Calculated properties

ZrS2-supported SnSSe layer (S-Sn-Se upward) in AbC BaC registry, sites lettered from the bottom, anions in capitals, strained to a common lattice / optB86b-vdW (remark: not checked against measurements) / valence band edge referenced to the upper vacuum level -5.964 eV / conduction band edge with respect to the vacuum level above the slab -5.243 eV